DFT results

According to DD-PBE0 on HSE06 geometries, O-site Cl (ClO) in m-ZrO2 (charge +2, spin 1/2, on the O site with 3 Zr at a mean 2.09 Å, about C1 symmetry, nucleus: Zr with 6 O at 2.02 to 2.33 Å and 1 Cl at 2.45 Å, 2.33 Å from the atom with the most spin) (remark: this charge is never the stable one; the isotropic part lacks core polarization) has a ⁹¹Zr dipolar hyperfine term T (A∥ = a_iso + 2T) of -0.88 MHz. At the r2SCAN on HSE06 geometries level, interstitial H adjacent to interstitial H (H_i–H_i) in HfZrO4 (#7) (polar orthorhombic phase, Hf and Zr in alternate (001) planes, charge -1, spin 1/2, about C1 symmetry, nucleus: Zr with 1 H at 2.10 Å and 7 O at 2.10 to 2.37 Å, with the most spin) (remark: hardly checked against measurements for such a metal; this charge is never the stable one; the orbital term is left out, and may be large; the isotropic part lacks core polarization; in a test radical the isotropic part was over 25% off the all-electron value) shows a ⁹¹Zr dipolar hyperfine term T (A∥ = a_iso + 2T) of -7.33 MHz.